Simulation summary

According to r2SCAN, monoclinic V₂Ni₆Pt (C2/m, monoclinic) has an imaginary part of the interband dielectric function at 3 eV of 18 and an imaginary part of the interband dielectric function at 5 eV of 5.7.

According to r2SCAN, monoclinic Sr₂AuZn (P2₁/m, monoclinic) has an unscreened Drude plasma frequency ħω_p of 3.79 eV, a smallest eigenvalue of the unscreened plasma frequency tensor of 2.80 eV, a first (lowest) plasmon energy of 4.23 eV, a transparency bandwidth above the plasmon resonance of 0.00 eV, a localised surface plasmon Q factor (−ε1/ε2) for 633 nm light of 1.3 and a solar absorptance at zero transmittance of 33 %.

According to r2SCAN+U shifted to the HSE06 gap, CaLa2FeO6 (P-1) has a direct absorption edge (α = 1 μm⁻¹) of 3.40 eV, a calculated absorption onset relative to the band gap of 0.15 eV, a direct absorption edge (α = 10 μm⁻¹) of 4.06 eV, an optical absorption coefficient for vertical transitions at a wavelength of 589 nm of 0.00 per μm and a η_max of an ideal 0.5 μm thick solar cell (direct transitions only) of 1.6 %.

According to r2SCAN, rhombohedral CaIn₂As₂O₇ (R32, rhombohedral) has a number of electrons in occupied 5s states per In atom of 0.6, a centre of gravity of the occupied In 5s states with respect to the top of the valence band of -5.36 eV, a number of electrons in occupied 5p states per In atom of 0.8, a centre of gravity of the occupied In 5p states with respect to the top of the valence band of -3.25 eV, a number of electrons in occupied 4s states per As atom of 1.3 and a centre of gravity of the occupied As 4s states with respect to the top of the valence band of -6.86 eV.

At the r2SCAN shifted to the HSE06 gap level, cubic TiCoRuAl (F4̄3m, cubic) shows a n(0) of 5.68, a high-frequency dielectric constant ε∞ of 32.3, a real part of the complex refractive index at 589 nm of 5.24, a direct absorption edge (α = 1 μm⁻¹) of 0.82 eV, a calculated absorption onset relative to the band gap of 0.00 eV and a direct absorption edge (α = 10 μm⁻¹) of 0.89 eV.

At the r2SCAN+rVV10 level, triclinic C₂₈H₁₈N₆O₁₀Zn₂ (P1̄, triclinic) shows an elastic modulus c44 of 13.3 GPa, an elastic modulus c55 of 4.3 GPa, an elastic modulus c66 of 12.2 GPa, an elastic modulus c14 of 2.5 GPa, an elastic modulus c15 of -2.3 GPa and an elastic modulus c16 of -3.0 GPa.

At the HSE06 level, SrAu2GeSe4 (I222) shows a calculated direct band gap of 1.14 eV, a calculated band gap including spin-orbit coupling of 1.11 eV and a calculated lowest direct energy gap with spin–orbit effects of 1.11 eV.

According to r2SCAN, Ca2RhGa2 (C2/m) has an average volume per atom of 22.2 Å³ per atom.

According to r2SCAN, Ca2CuAg3 (Fmmm) has a volume-normalised absorption cross-section of a small spherical particle in water over 400–700 nm of 30 μm²/μm³ and a volume-normalised absorption cross-section of a small spherical particle in water over 700–1350 nm of 8.0 μm²/μm³.

According to r2SCAN, La5Ge5Si2 (C2/m) has a L* value of 77, a CIE 1976 a* coordinate of -1, a b* coordinate in CIELAB colour space of 2 and a CIELAB chroma of 2.

At the r2SCAN level, trigonal K₃TmV₂O₈ (P3̄m1, trigonal) shows a number of electrons in occupied 2p states per O atom of 4.9 and a centre of gravity of the occupied O 2p states with respect to the top of the valence band of -1.71 eV.

At the r2SCAN level, tetragonal Tm₂Pd₂Pb (P4/mbm, tetragonal) shows an imaginary part of the interband dielectric function at 0.5 eV of 48, an imaginary part of the interband dielectric function at 0.75 eV of 44, an imaginary part of the interband dielectric function at 1 eV of 42, an imaginary part of the interband dielectric function at 1.25 eV of 26, an imaginary part of the interband dielectric function at 1.5 eV of 18 and an imaginary part of the interband dielectric function at 2 eV of 18.

At the r2SCAN level, orthorhombic CaGa₂Se₂S₂ (Cccm, orthorhombic) shows a mean atoms-in-molecules (AIM) charge on Ca of 1.57 e, a mean atoms-in-molecules (AIM) charge on Ga of 1.20 e, a mean atoms-in-molecules (AIM) charge on Se of -0.95 e and a mean atoms-in-molecules (AIM) charge on S of -1.04 e.

At the r2SCAN level, tetragonal Sc₂HfAs₂ (P4/mbm, tetragonal) shows an imaginary part of the interband dielectric function at 3 eV of 13 and an imaginary part of the interband dielectric function at 5 eV of 9.9.

According to r2SCAN+rVV10, La2Bi2TeSe (P4mm) has an interband ε2 averaged over 800–2500 nm of 7.0.

According to r2SCAN, trigonal Cm₂CF₂ (P3̄m1, trigonal) has an electron effective mass in the ab plane of 0.59 m_e and a me* along c of 0.97 m_e.

At the r2SCAN level, VO2F (P212121) shows a splitting of the top two valence bands of 0.00 eV.

According to r2SCAN, rhombohedral Pd₆Bi (R3̄m, rhombohedral) has an electric field gradient Vzz at Bi of 4.31 ×10²¹ V/m², an EFG asymmetry parameter η at the Bi site of 0.00, a magnitude of the Bi quadrupole coupling constant of 44.0 MHz and a highest nuclear quadrupole resonance frequency of bismuth of 7.33 MHz.

According to r2SCAN+rVV10, MnCPH6Cl3 (P1) has a formation enthalpy of -0.66 eV/atom.

According to r2SCAN, AgAlSbS4 (Imma) has a nearest-neighbour bond length d(Al–S) of 2.43 angstrom, a nearest-neighbour bond length d(Ag–S) of 2.46 angstrom and a nearest-neighbour bond length d(Sb–S) of 2.63 angstrom.

At the r2SCAN level, Sc4ZrN4 (I4/m) shows an elastic modulus c16 of -9.8 GPa.

At the r2SCAN level, orthorhombic Ti₃CoAu (Cmcm, orthorhombic) shows an average volume per atom of 15.5 Å³ per atom.

According to r2SCAN, tetragonal La₃Ag₂Au (P4/mmm, tetragonal) has a mean atoms-in-molecules (AIM) basin volume for La of 24.2 Å^3, a mean atoms-in-molecules (AIM) basin volume for Ag of 30.3 Å^3 and a mean atoms-in-molecules (AIM) basin volume for Au of 31.5 Å^3.

According to r2SCAN, ZrRuPt2 (P4/mmm) has an unscreened Drude plasma frequency ħω_p of 5.10 eV, a smallest eigenvalue of the unscreened plasma frequency tensor of 4.76 eV, a first (lowest) plasmon energy of 13.15 eV, a solar absorptance at zero transmittance of 41 %, a luminous transmittance of a 10 nm thick film of 15 % and a width of the photon-energy range with hyperbolic dispersion of 0.00 eV.